crystal; case; functional; remark; result
body-centered cubic Nb; neutral single vacancy, supercell of 32 atoms; DFT (PBE); doubtful; mean density of states in a window of roughly ±0.4 eV centred on E_F 1.220 states/eV per atom
zinc-blende BP(110) surface; slab thickness = 12.8 Å; hybrid DFT (HSE06); -; CBM depth below vacuum 4.78 eV